Simulation summary

O at the coincidence interface of Mo(110) with O-terminated α-quartz SiO2(0001), one solute atom per 1.19 nm², matched at 17:6 surface cells, rotated by 4.7°, SiO2 strained by -0.9% and -4.3% / r²SCAN (remark: not checked against measurements; an idealized interface, with no sites tried inside the SiO2; the partner has distorted; the conductor would break within itself first; the fracture surfaces are metastable; the bare oxygen-rich face may have a lower form) / free-surface segregation energy from an interstitial site in bulk Mo (negative if bound) (solute on the Mo fracture surface): -4.71 eV
wurtzite AlN in P63mc, interstitial Cl, charge +1 / GGA-PBEsol / distance from Cl to N (the nearest N): 1.71 Å / stretching force constant between Cl and N (the nearest N): 16.7 eV/Å² / distance from Cl to Al (the nearest Al): 2.14 Å / stretching force constant between Cl and Al (the nearest Al): 11.2 eV/Å² / distance from Cl to Al (the 2nd nearest Al): 2.22 Å / stretching force constant between Cl and Al (the 2nd nearest Al): 8.0 eV/Å²
clean ruthenium (0001) surface, reaction RuO4 → RuO3* + O* at a full inhibitor layer of trimethoxy(propyl)silane (bound by Si(nPr)(OMe)3 → SiC6H15O3* + ½ H2; 1.9 per nm²), 1.57 nm² surface unit cell, gas-phase pressure of 10 Pa / transition-state theory on rev-vdW-DF2//r2SCAN+rVV10 (remark: not checked against measurements; a structure isn't fully relaxed; from a constrained structure, not a true saddle; its electronic state is in doubt; with estimated vibrations) / log10 of the net rate per site in s⁻¹, ignoring competing reactions (150 °C): 4.3 / log10 of the net rate per site in s⁻¹, ignoring competing reactions (250 °C): 4.3 / log10 of the net rate per site in s⁻¹, ignoring competing reactions (350 °C): 4.2
HfCl₄* on β-Ga₂O₃(010) fluorinated with 2.9 on-top and 8.7 bridging F per nm², adsorbed without dissociation, 0.73/nm² / HSE06-D3//r2SCAN+rVV10 (remark: not checked against measurements; the surface is metastable, as it has a lower form; at best metastable, as a reacted form is lower in r2SCAN+rVV10; a bond of the surface opens) / adsorption energy (negative if bound): -2.13 eV
gaseous RuCpMe(CO)2, name: dicarbonyl(cyclopentadienyl)(methyl)ruthenium / binary-encounter-Bethe (BEB) theory on Hartree-Fock orbitals with an ωB97M-V threshold (remark: not checked against measurements; Hartree-Fock's electronic state may differ from DFT's) / total electron-impact ionization cross section at 70 eV: 23.0 Å² / total electron-impact ionization cross section at 100 eV: 22.9 Å² / total electron-impact ionization cross section at 200 eV: 18.8 Å² / total electron-impact ionization cross section at 500 eV: 11.3 Å² / total electron-impact ionization cross section at 1000 eV: 6.95 Å²
InGaZnO₄ (amorphous), O atom (bonded to 2 Ga and 1 Zn; 3.14 Å from the defect) at an O vacancy holding one H (charge +1; as H on metal; the missing O was bonded to 1 Ga and 2 Zn; nearest metals Zn at 1.8 Å, Zn at 2.6 Å, Ga at 3.5 Å, Zn at 3.6 Å and Zn at 3.6 Å) / r²SCAN (remark: such values missed their lab check; a learned potential made the glass; includes a lasting rearrangement of the glass) / quadrupole coupling C_Q of ¹⁷O: 4.64 MHz / field-gradient asymmetry η: 0.72
polar Pca2₁ phase of Hf₀.₅Zr₀.₅O₂ with 6.25 cat.% Sc and compensating vacancies on 1.56% of O sites, (111) film, -3% biaxial strain, Hf₁₅Zr₁₅Sc₂O₆₃ SQS cell, homogeneous polarization switching via Pbcm with O crossing the cation planes / r²SCAN (remark: not checked against measurements) / switching barrier: 141.0 meV per formula unit / energy of the reversed state relative to the start, with the dopants left in place: 10.4 meV per formula unit / spontaneous polarization (half the charge switched along c): 71.4 μC/cm²
amorphous In-Ga-Zn oxide (In:Ga:Zn = 1:3:2), Ga atom (bonded to 4 O; 3.01 Å from the defect) at an O vacancy holding one H (charge +1; as H on metal; the missing O was bonded to 2 In and 1 Ga; nearest metals Ga at 1.8 Å, In at 2.1 Å, In at 2.2 Å, Ga at 3.1 Å and Ga at 3.2 Å) / HSE06 on r2SCAN geometries (remark: such values missed their lab check; a learned potential made the glass; the sign means little, as η is near 1) / quadrupole coupling C_Q of ⁷¹Ga: 21.2 MHz
bimolecular gas-phase insertion step SiCl₂ + TiF₄ → Ti(SiCl₂F)F₃ / transition-state theory with Eckart tunneling on CCSD(T)//ωB97X-D3(BJ) (remark: the same calculation in ωB97M-V missed its lab check on rates; a lower saddle may exist; may be far slower at low pressure; its basis overbinds saddles with such heavy atoms, so the barrier is probably too low) / log10 of the rate constant in cm³ molecule⁻¹ s⁻¹ (100 °C, high-pressure limit): -14.6 / log10 of the rate constant in cm³ molecule⁻¹ s⁻¹ (200 °C, high-pressure limit): -14.5 / log10 of the rate constant in cm³ molecule⁻¹ s⁻¹ (300 °C, high-pressure limit): -14.4 / log10 of the rate constant in cm³ molecule⁻¹ s⁻¹ (400 °C, high-pressure limit): -14.3
sinoite (disilicon dinitride oxide), C-for-Si substitution (CSi), under the most favourable growth conditions for the dopant, Δμ_C = 0 eV and Δμ_Si = -1.69 eV relative to the elemental phases / r2SCAN with HSE06 band edges (remark: an unsure finite-size correction; not checked against measurements) / formation energy with Fermi level at valence band top (charge -2): 15.00 eV
(101) face of alpha-cristobalite SiO₂ carrying 4.9 hydroxyls per square nanometre as single silanols, C atom (in a molecule with no bond to the surface; bonded to H and 2 N; C-N 1.32 to 1.36 Å) of intact adsorbed 1,2,4-triazole, at a coverage of 0.61/nm² / r2SCAN ΔSCF on r2SCAN+rVV10 geometries (remark: not checked against measurements) / core-level C 1s binding-energy shift (relative to C bonded to H and 2 N in gaseous triazole, 1.32 and 1.36 Å from its heavy neighbours): 0.42 eV / initial-state part of the C 1s shift (relative to C bonded to H and 2 N in gaseous triazole, 1.32 and 1.36 Å from its heavy neighbours): 1.26 eV / final-state (screening) part of the C 1s shift (relative to C bonded to H and 2 N in gaseous triazole, 1.32 and 1.36 Å from its heavy neighbours): -0.84 eV
bixbyite indium oxide in Ia3̄, #206, Ga-for-In substitution (GaIn), charge +1, spin 1/2, on the In site with 6 O at a mean 2.18 Å, about C1 symmetry, nucleus: O with 1 Ga at 2.13 Å and 2 In at 2.23 to 2.34 Å, with the most spin / r2SCAN on HSE06 geometries (remark: in a test radical the isotropic part was over 25% off the all-electron value) / isotropic ¹⁷O hyperfine coupling a: -74.9 MHz / axial ¹⁷O hyperfine coupling b (A∥ = a + 2b): -93.2 MHz
monoclinic Al7 N8 Sc1 in Cm, #8, As-for-Sc substitution (AsSc), atomically ordered alloy / r2SCAN with HSE06 band edges / zero phonon line (hole capture at charge 0): 3.24 eV / relaxation energy (hole capture at charge 0): 1.22 eV / mean phonon energy (hole capture at charge 0): 57 meV / lower bound on the Huang Rhys factor (hole capture at charge 0): 21.4 / classical barrier to nonradiative capture (hole capture at charge 0): 0.84 eV / emission width at 300 K (hole capture at charge 0): 0.69 eV
non-crystalline Si₃N₄ with 4.3 surface NH₂ and 4.3 surface NH per square nanometer, reaction [C4H10O3Si]H* + Hf(NMe2)4 → [C4H10O3Si]Hf(NMe2)3* + HNMe2 (Hf(NMe2)4 = tetrakis(dimethylamido)hafnium) at a full inhibitor layer of butyltrihydroxysilane (bound by Si(nBu)(OH)3 + NH2* → SiC4H11O3* + NH3; 3.4 per nm²), less one molecule per cell,, 1.16 nm² supercell / r2SCAN+rVV10 (remark: not checked against measurements; an unconfirmed saddle; its edge-sharing tetrahedra may be unusually reactive; one patch of a glass that a learned potential made; the reference layer relaxed to a lower form; the slab has a lower form) / transition-state energy (relative to the separated reactants): -1.17 eV / activation barrier (from the adsorbed state): 0.10 eV
gas-phase dissociative ionization e⁻ + AlCl(NEt2) → Al(NEt2)⁺ + Cl + 2 e⁻ / PBE0-D3(BJ)//ωB97X-D3(BJ) (remark: not checked against measurements) / thermochemical threshold energy at 0 K: 10.90 eV
dissociative attachment process e + CrO₂I₂ → O + CrOI₂⁻ in the gas phase / PBE0-D3(BJ)//ωB97X-D3(BJ) (remark: not checked against measurements; the double hybrid and the other functionals disagree) / thermochemical threshold energy at 0 K: 0.57 eV
gas-phase dissociation GaMe(OMe) → Ga(OMe) + CH3 / B2GP-PLYP-D3(BJ)//ωB97X-D3(BJ) (remark: not checked against measurements) / bond dissociation energy at 0 K: 0.86 eV
bare InP(110), surface In atom (bonded to 2 P, and to 2 O of the adsorbate; 0.2 Å below the adsorbate-free surface's top heavy atom) beside reacted O3 (split into 3 × O (on In and P)), coverage 0.68 per nm² / HSE06 ΔSCF on r2SCAN+rVV10 geometries (remark: its lab check passed, but had no case like this; its calibration, in a metal, may not carry over; other products may be lower) / core-level In 3d5/2 binding energy (from the vacuum level of the adsorbate-free surface, calibrated to one measured line): 449.58 eV
amorphous indium gallium zinc oxide with an atomic ratio of In:Ga:Zn = 3:1:2, Zn atom (bonded to 4 O at 1.90 to 1.94 Å), defect-free, melt-quenched sample 5 / r²SCAN (remark: such values missed their lab check; a learned potential made the glass) / quadrupole coupling C_Q of ⁶⁷Zn: 13.2 MHz / field-gradient asymmetry η: 0.84
(CH₃)₃CN adlayer on the Mo/Si-terminated (110) surface of tetragonal MoSi₂, surface cell area 1.61 nm² / rev-vdW-DF2 / work function (2.5 per nm²): 3.21 eV / mean Bader charge per adsorbate (2.5 per nm²): -1.41 e / work function (3.1 per nm²): 3.10 eV / mean Bader charge per adsorbate (3.1 per nm²): -1.41 e
CH4 adsorbed on Si(100)-(2×1), with one NH2 and one H on each dimer, and every NH2 on the same side of the row, coverage 0.85 per nm², intact / r2SCAN+rVV10 / shortest nonbonded distance from adsorbate H to surface H: 2.35 Å / largest change in C-H bond length on adsorption: 0.002 Å
gaseous WO2, name: tungsten dioxide / r2SCAN-D4//ωB97X-D3(BJ) / electronic energy of the triplet relative to the singlet: 0.14 eV
first transition state in the aqueous cleavage of the Si-Si bond of SiH2(OH)-SiH2SiH3 (a cluster model of silicon) by F⁻, 3 further explicit waters, etchant at 1 mol/L, associative path; at this point: Si-F forms / B3LYP-D4/C-PCM / Si-Si distance (bond to the leaving group): 2.344 Å / magnitude of the imaginary frequency: 66 cm-1 / Si-F distance (forming bond): 2.381 Å / angle between the forming bond and the bond to the leaving group: 80 degrees
amorphous indium gallium zinc oxide with an atomic ratio of In:Ga:Zn = 2:1:2, O atom (bonded to 3 In; 2.73 Å from the defect) at interstitial H (charge +1; as a hydroxyl; nearest metals Ga at 2.3 Å, Ga at 2.3 Å, Zn at 2.7 Å, In at 2.8 Å and Zn at 3.0 Å) / LAK on r2SCAN geometries (remark: such values missed their lab check; a learned potential made the glass) / quadrupole coupling C_Q of ¹⁷O: 5.31 MHz
CH₃NHC adsorbed on Ni-terminated δ-Ni₂Si(100) (axes b < a < c) / rev-vdW-DF2 (remark: this method missed its lab check) / formation energy (against CH4(g), NH3(g) and H2(g)): 2.40 eV
wurtzite AlN with Zn on 12.5% of the cation sites and Ti on 12.5% of the cation sites, stress-free, one quasi-random Al36Zn6Ti6N48 cell, single domain / HSE (remark: not checked against measurements) / piezoelectric constant e33: 1.71 C/m² / piezoelectric constant e31: -0.57 C/m² / piezoelectric constant e15: -0.24 C/m² / piezoelectric constant e31,f of a clamped film: -1.25 C/m²
amorphous Al₂O₃ with 7.2 OH per 100 Å² of surface, reaction [C6H6N]* + MoOF4 → F* + [C6H6N]MoOF3 at a full inhibitor layer of aniline (bound by aniline + OH* → C6H6N* + H2O; 4.5 per nm²), less one molecule per cell,, 1.11 nm² surface unit cell, gas-phase pressure of 10 Pa / transition-state theory on r2SCAN+rVV10 (remark: not checked against measurements; from a constrained structure, not a true saddle; in the adsorbed product the ligand only bridges to the surface; its electronic state is in doubt; one patch of a glass that a learned potential made; the slab has a lower form; with estimated vibrations) / log10 of the net rate per site in s⁻¹, ignoring competing reactions (250 °C): 0.7 / log10 of the net rate per site in s⁻¹, ignoring competing reactions (400 °C): 0.3 / log10 of the net rate per site in s⁻¹, ignoring competing reactions (550 °C): 0.1
(Mg, Hf)-codoped wurtzite AlN (12.5% and 12.5% of cation sites, respectively) with the dopants ordered into continuous columns parallel to c, Al₃₆Mg₆Hf₆N₄₈ periodic cell, no epitaxial constraint, relaxed lattice, free of domain walls / r²SCAN (remark: the same calculation in r2SCAN+rVV10 missed its lab check) / piezoelectric constant d33: 9.9 pm/V / piezoelectric constant d31: -3.8 pm/V / piezoelectric constant d15: -2.4 pm/V / piezoelectric constant d33,f of a clamped film (along c): 6.87 pm/V
oxidation by aqueous HO₂⁻ of the Si-Si bond at a (100)-like Si(OH)₂-Si edge site of the H-terminated Si10 cage model of silicon, 1 M etchant, +3 explicit H2O, multi-step oxidation / ωB97M-V/SMD//B3LYP-D4 (remark: this method missed its lab check) / Gibbs energy barrier at 25 °C (largest rise from the reactants or any minimum reached first): 32.8 kJ/mol / log10 of the Eyring rate per bond in s⁻¹ (25 °C, 1 mol/L of etchant): 7.0
cubic Ge1 Si1 in F4̄3m, #216, struck Ge lattice atom, primary knock-on atom with 4 bonds to silicon, 0 K simulation cell of 144 atoms, launched roughly 3° off [100] and 52° from head-on toward a bonded neighbor, launch line passing 1.8 Å from the silicon atom 4.2 Å ahead / r2SCAN molecular dynamics (remark: not checked against measurements; from the kinematics of one head-on collision with a free atom) / minimum Xe ion energy to give the threshold recoil (for any lasting damage): 17.9 eV / minimum electron energy to give the threshold recoil (for any lasting damage): 392 keV
gaseous GeMeCl3, name: trichloro(methyl)germane / ωB97M-V without VV10//ωB97X-D3(BJ) / dipole moment: 2.66 D
c-boron arsenide, C-for-As substitution (CAs), [defect] = 1×10²⁰ cm⁻³, q = -1, ignoring scattering from mobile carriers / HSE06 (partly with r2SCAN force constants) + T-matrix and Boltzmann transport (remark: the same calculation in r2SCAN missed its lab check on dopants that give free carriers; from a small supercell, whose images affect the defect strongly) / lattice thermal conductivity at 300 K (free paths limited by boundaries to 20 nm): 19.9 W/(m K) / lattice thermal conductivity at 300 K (free paths limited by boundaries to 100 nm): 57.9 W/(m K) / lattice thermal conductivity at 300 K (free paths limited by boundaries to 1000 nm): 136 W/(m K)